| formula | system | method | remark | result |
|---|---|---|---|---|
| diamond-structure Si (Fd-3m) in which Bi replaces 0.781% of the atoms (N_Bi = 3.9×10²⁰ cm⁻³) | periodic dopants in charge state q = 0, undoped lattice parameters from r2SCAN, w/o SOC | DFT (r2SCAN) | the same calculation in HSE06 missed its lab check | calculated ΔEg (undoped host, same electron density, jellium background) -0.004 eV; conductivity effective mass of the undoped host with an equal electron concentration in jellium 0.337 m0; bare plasma frequency ωp of the dopant-free host with equally many electrons in jellium 1.26 eV |
| gas-phase reaction Hf(NHtBu)(NMe2)3 → Hf(NH2)(NMe2)3 + Me2C=CH2 | - | PBE0-D3(BJ) | - | magnitude of the imaginary vibrational frequency at the first-order saddle point 718 cm⁻¹; C-H distance of the breaking bond at the TS 1.760 angstrom; N-C distance of the breaking bond at the TS 1.577 angstrom; r‡(N···H), forming 1.116 angstrom |